Q: What does PBEsol give for a 2D slab of GeBiInTe4 (remark: doubtful)?
A: The E_vac − E_CBM is 5.20 eV.